Bi on Mg's site in MgO (Fm-3m) (charge +1, no free-carrier scattering, 1e20 defects/cm³) was studied in r2SCAN + T-matrix and Boltzmann transport (remark: this method missed its lab check on dopants that give free carriers; the defect's scattering is probably a little low), where its defect contribution to the mean phonon scattering rate at 2 THz equals 10 ns⁻¹, its defect contribution to the mean phonon scattering rate at 3 THz equals 350 ns⁻¹, its defect contribution to the mean phonon scattering rate at 4 THz equals 230 ns⁻¹, its defect contribution to the mean phonon scattering rate at 6 THz equals 90 ns⁻¹, its defect contribution to the mean phonon scattering rate at 8 THz equals 150 ns⁻¹ and its defect contribution to the mean phonon scattering rate at 12 THz equals 220 ns⁻¹.